First-principles data

Task: estimate the r²SCAN result for LiCu3Be2 [P4/mmm].
Answer: density 5.63 g/cm³, energy above the lowest-energy combination of other phases 29 meV per atom, cohesive energy 3.54 eV/atom and DOS at the Fermi level 0.23 per eV per atom

Task: estimate the r2SCAN+rVV10 result for CdI₆MgRb₂ [Fm-3m, no. 225].
Answer: density 4.46 g/cm³, energy above the lowest-energy combination of other phases 79 meV per atom and cohesive energy 2.55 eV/atom

Task: estimate the r2SCAN+rVV10 result for Ge2Sb2Te [R-3m].
Answer: density 6.79 g/cm³, cohesive energy 3.12 eV/atom and DOS at the Fermi level 0.476 per eV per atom

Task: estimate the r²SCAN result for O₂₄TiZr₁₁ [P1, no. 1].
Answer: density 5.84 g/cm³, energy above the lowest-energy combination of other phases 27 meV per atom and cohesive energy 7.44 eV/atom

Q: What does r2SCAN+rVV10 give for La₂O₂Te [P-3m1, no. 164]?
A: The density is 6.49 g/cm³ and the cohesive energy is 6.56 eV/atom.

Q: What does LAK give for NaCaAgO2 [I4mm]?
A: The density is 4.43 g/cm³.

Task: estimate the r²SCAN result for CuS₂Y [C2/m, no. 12].
Answer: density 3.90 g/cm³ and cohesive energy 5.00 eV/atom

Task: estimate the r²SCAN result for Ni2AlSi3 [Pn-3m].
Answer: density 4.78 g/cm³, cohesive energy 4.95 eV/atom and DOS at the Fermi level 0.19 per eV per atom

Q: What does r²SCAN give for CuLi [Pm-3m, no. 221]?
A: The density is 4.72 g/cm³, the cohesive energy is 2.64 eV/atom and the DOS at the Fermi level is 0.293 per eV per atom.

Task: estimate the r2SCAN+rVV10 result for FI₂In [I4/m, no. 87].
Answer: density 3.66 g/cm³, energy above the lowest-energy combination of other phases 145 meV per atom and cohesive energy 2.82 eV/atom

Experimentally, FeP4 (monoclinic, P21/c) has a density of 4.133 g/cm³.
Q: What does r²SCAN give for FeP₄ [P2₁/c, no. 14]?
A: The density is 4.18 g/cm³, the energy above the lowest-energy combination of other phases is 66 meV per atom and the cohesive energy is 3.93 eV/atom.

Task: estimate the r²SCAN result for NaTi3N4 [Cmmm].
Answer: density 4.70 g/cm³, cohesive energy 5.82 eV/atom and DOS at the Fermi level 0.19 per eV per atom

Q: What does rev-vdW-DF2 give for CI₂Y₂ [R-3m, no. 166]?
A: The density is 5.52 g/cm³.

Q: What does r2SCAN+U give for CoKNi₂O₆ [Cmcm, no. 63]?
A: The density is 4.03 g/cm³ and the energy above the lowest-energy combination of other phases is -39 meV per atom.

Task: estimate the r²SCAN result for ScTiTaO6 [C2/m].
Answer: density 6.00 g/cm³, energy above the lowest-energy combination of other phases 32 meV per atom and cohesive energy 7.14 eV/atom

Q: What does r²SCAN give for ScNi [Pm-3m]?
A: The density is 5.53 g/cm³, the energy above the lowest-energy combination of other phases is -54 meV per atom, the cohesive energy is 4.81 eV/atom and the DOS at the Fermi level is 0.65 per eV per atom.

Task: estimate the r2SCAN+rVV10 result for LiP₂Sn₂ [R-3m, no. 166].
Answer: density 4.69 g/cm³, energy above the lowest-energy combination of other phases -2 meV per atom, cohesive energy 3.41 eV/atom and DOS at the Fermi level 0.25 per eV per atom

Measurements on HNa (Fm-3m) find a cohesive energy of 91.7 kcal/mol (atomization energy per formula unit). Measurements on HNa (rock-salt, Fm-3m) find a density of 1.4 g/cm³.
Task: estimate the r²SCAN result for HNa [P6₃/mmc, no. 194].
Answer: density 1.22 g/cm³ and cohesive energy 1.96 eV/atom

Task: estimate the r²SCAN result for La₃Pt₈ [P-4m2, no. 115].
Answer: density 14.18 g/cm³, energy above the lowest-energy combination of other phases 12 meV per atom, cohesive energy 6.27 eV/atom and DOS at the Fermi level 0.81 per eV per atom

Q: What does r2SCAN+rVV10 give for TiO(C4O4) [P1]?
A: The density is 2.58 g/cm³ and the cohesive energy is 6.30 eV/atom.

Task: estimate the r²SCAN result for CaCuNiSi₂ [I-4m2, no. 119].
Answer: density 4.67 g/cm³, energy above the lowest-energy combination of other phases 19 meV per atom, cohesive energy 4.52 eV/atom and DOS at the Fermi level 0.48 per eV per atom

Q: What does r2SCAN+rVV10 give for K3AlSb2 [Ibam]?
A: The density is 2.91 g/cm³, the energy above the lowest-energy combination of other phases is -10 meV per atom and the cohesive energy is 2.58 eV/atom.

Experiment gives Be2CaGe2 (Be2CaGe2 type, P4/nmm) a density of 4.21 g/cm³ (X-ray diffraction).
Q: What does r²SCAN give for Be₂CaGe₂ [P-3m1, no. 164]?
A: The density is 3.76 g/cm³, the energy above the lowest-energy combination of other phases is 241 meV per atom, the cohesive energy is 3.58 eV/atom and the DOS at the Fermi level is 0.37 per eV per atom.

Task: estimate the r2SCAN+rVV10 result for CsBCl4 [I41/amd].
Answer: density 2.75 g/cm³, energy above the lowest-energy combination of other phases 32 meV per atom and cohesive energy 3.68 eV/atom

Task: estimate the r²SCAN result for HfMoNb₄ [P-3m1, no. 164].
Answer: density 9.90 g/cm³, energy above the lowest-energy combination of other phases 82 meV per atom and DOS at the Fermi level 1.39 per eV per atom

Measurements on LuAl2 (Fd-3m) find a density of 6.552 g/cm³ (X-ray density).
Q: What does r²SCAN give for cubic Laves phase LuAl2 [Fd-3m]?
A: The density is 6.65 g/cm³, the energy above the lowest-energy combination of other phases is -87 meV per atom, the cohesive energy is 4.38 eV/atom and the DOS at the Fermi level is 0.56 per eV per atom.

As measured, SnF2 (monoclinic, C2/c) has a density of 4.875 g/cm³ (single crystal, 293 K, X-ray).
Q: What does rev-vdW-DF2 give for γ-SnF2 [P41212]?
A: The density is 4.80 g/cm³ and the energy above the lowest-energy combination of other phases is -41 meV per atom.

Q: What does r2SCAN+rVV10 give for Li4AgB2 [P-3m1]?
A: The density is 2.62 g/cm³, the cohesive energy is 3.29 eV/atom and the DOS at the Fermi level is 0.245 per eV per atom.

Q: What does r²SCAN give for GeLi₃ [R-3m, no. 166]?
A: The density is 2.59 g/cm³, the energy above the lowest-energy combination of other phases is -1 meV per atom, the cohesive energy is 2.53 eV/atom and the DOS at the Fermi level is 0.15 per eV per atom.

Q: What does GGA-PBEsol give for Laves phase Ir₃Mg₂Si?
A: The density is 11.85 g/cm³ and the DOS at the Fermi level is 0.65 per eV per atom.

Task: estimate the r2SCAN+rVV10 result for BaCu₂S₂ [I4/mmm, no. 139].
Answer: density 5.81 g/cm³, energy above the lowest-energy combination of other phases 8 meV per atom and cohesive energy 4.46 eV/atom

Q: What does r²SCAN give for La₃MgN₃O [R3m, no. 160]?
A: The density is 5.96 g/cm³, the energy above the lowest-energy combination of other phases is 85 meV per atom and the cohesive energy is 5.64 eV/atom.